First-principles data

compound; case; method; remark; Fermi level above the amorphous InGaZn4O7 VBM at which charge states +1 and 0 have equal formation energy [eV]
near-interface oxygen vacancy in a-Al2O3/a-InGaZn4O7; 2.1 Å from interface 2 in a-Al2O3, coordinated by 3 Al; HISS; "one site in one model; a metastable level in HSE06; not converged with the cell's size; the same calculation in HSE06 missed its lab check"; 2.80